Calculated properties

Task: estimate the DFT (LDA) result for Mg2PdIn (P4/mmm).
Answer: average volume per atom 17.8 Å³/atom

Task: estimate the DFT-PBEsol result for In4P3As (P3m1, no. 156).
Answer: elastic stiffness coefficient c33 123.6 GPa, elastic stiffness coefficient c44 24.81 GPa, Hill-averaged Poisson ratio 0.295, hardness (Vickers, empirical estimate) 4.544 GPa, polycrystalline longitudinal sound velocity 4.552 km s⁻¹ and polycrystalline shear wave velocity 2.454 km s⁻¹

Q: What does r2SCAN+D3(BJ) give for NbMoSi4 (C2/m, no. 12) (external pressure of 1.5 GPa)?
A: The average volume per atom is 13.7 Å³/atom.

Task: estimate the vdW-DF3-opt2 result for CsKPbF6 (P3m1, no. 156).
Answer: average electron effective mass 0.92 m₀